Q: What does DFT (r2SCAN) give for a vanadium dopant on a niobium site in Nb₃Te₄ [No. 176] (1/12 substitution)?
A: The density of electronic states g(E) within roughly 0.4 eV on either side of the Fermi level is 0.428 states/eV per atom.

Q: What does optB88-vdW give for Ge substituting for Al in Pd3Al [I4/mcm] (1 in 8)?
A: The density of electronic states g(E) within roughly 0.4 eV on either side of the Fermi level is 0.546 states/eV per atom.